First-principles data

According to PBEsol, the (100) face of Ga2 Mg1 Sc2 (space group P4/mbm) (7.2 Å film) has a surface energy of 1.58 J/m2.
According to optB86b-vdW, a neutral Se vacancy (next to 1 Hf and 2 Sn) in HfSn2Se6 (space group C2/m) (27-atom cell, from the pure elements) (remark: doubtful: it includes the strain energy of another functional's geometry) has a formation energy of 1.51 eV.